DFT results

Al2 Ir1 Ni2 Pt1 Zr2 [P-4m2], Mössbauer signal from 193Ir nuclei | r²SCAN | isomer shift (IS) at the Ir site relative to Ir metal 1.25 mm/s
Eu1 F6 In1 [Fm-3m] | r²SCAN | NN In–F separation 2.07 Å | NN Eu–F separation 2.23 Å
C8H5BrCl3N3 [P2_1/m] | r2SCAN+rVV10 shifted to the HSE06 gap | RI at 589 nm (along b) 1.66 | index of refraction at 589 nm along a principal axis tilted 37° from a 1.95 | refractive index at 589 nm at 39° to the c axis 2.09
Na3 O6 Rh2 Sc1 [C2/m] | r²SCAN | main component Vzz of the EFG tensor at Sc 2.44 ×10²¹ V/m² | EFG asymmetry parameter η at the Sc site 0.08 | magnitude of CQ(Sc) 13.0 MHz | maximum scandium nuclear quadrupole resonance (NQR) frequency 2.78 MHz | main component Vzz of the EFG tensor at Rh -1.40 ×10²¹ V/m² | EFG asymmetry parameter η at the Rh site 0.01